First-principles data

According to vdW-DF-cx, the (100) surface of Hg3STe2 (Imm2) (6.7 Å film) has an E_vac − E_CBM of 4.44 eV.
At the r2SCAN meta-GGA level, the (110) surface of HfZr3NbN5 (I4mm) (4.5 Å film) shows a vacuum work function of 2.63 eV.
At the HSE06 hybrid DFT level, Sr substituting for La in La2ScIr4Ga3 (C222) (1 in 6) shows a N(E) within ~0.4 eV of EF of 0.407 states/eV per atom.
According to rVV10, W6TaTi (P4/mmm, #123) has a N(E) within ~0.4 eV of EF of 0.601 states/eV per atom.
At the TASK level, In substituting for S (site 1 of 3) in HfS3 (P21/m) (4.17% In) shows a calculated maximum gap around the Fermi energy of 0.354 eV and a calculated E_gap (HOMO-LUMO) of 0.000 eV. As measured, undoped HfS3 (ZrSe3 type, P21/m) has an optical gap of 2.8 eV (optical absorption).
According to DFT-LDA, Cu8Co (I4/mmm, #139) has a N(E) within ~0.2 eV of EF of 0.736 states/eV per atom, a spin polarisation near the Fermi level of -56.77 % and a largest single-site spin moment (m_max) of 1.064 Bohr magnetons.
According to PET-OMat-S+D3(BJ) (machine-learned potential), the (1 0 0) surface plane of Cd4AsSe2I (I-42m, #121) (15.6-Å-thick slab) has a surface energy of 0.47 J m⁻².
At the r2SCAN meta-GGA level, a W atom occupying a Zr lattice site in CoTi4Zr (P4/mmm, #123) (1 in every 4 substituted) (remark: doubtful) shows an energy of substitution of 0.68 eV.